Computed values

SiF(CH3)3* dissociation into SiF(CH3)2* and CH3* on Pt(111)
functional: harmonic transition-state theory on r²SCAN+rVV10//rev-vdW-DF2
remark: the same calculation in rev-vdW-DF2 missed its lab check on barriers
base-10 logarithm of the forward reaction rate constant in s⁻¹ at 200 °C: 1.9
base-10 logarithm of the forward reaction rate constant in s⁻¹ at 300 °C: 3.6
base-10 logarithm of the forward reaction rate constant in s⁻¹ at 400 °C: 4.8
base-10 logarithm of the per-site reverse rate constant in s⁻¹ at 300 °C and unit coverages: -6.3
log10 of the reactive sticking coefficient at 300 °C: -6.6

Si(111) surface, reconstructed (2×2) with adatoms and rest atoms and initially bare, after adsorbing 7.8 HBr per square nanometre, removal of one surface atom as SiBr4(g), 1.53 nm² cell
functional: HSE06//r²SCAN+rVV10
remark: not checked against measurements; a rebuilt layer, which a real surface needn't reach; an upper bound
E_removal (easiest site found, any ligands from the surface): 0.45 eV

rutile germanium oxide (P42/mnm, #136), Zn-for-Ge substitution, charge -1, spin 1/2, about D2h symmetry, nucleus: Zn with 6 O at 1.95 to 2.02 Å, part of the defect and with the most spin
functional: PBEsol on HSE06 geometries
remark: not a gapped ground state in this method
zinc-67 nuclear quadrupole coupling constant (NQCC): -27.4 MHz
net spin within the atom's Voronoi cell: 0.156 electrons

Mo((CH3)3CN)2(N(CH3)2)2 adsorbed on Mo(110) precovered with 2.3 (CH3)3CN per nm², 1.75 nm² cell
functional: rev-vdW-DF2
net QTAIM charge on the adsorbate: -0.85 e
adsorption-induced work function change: -0.71 eV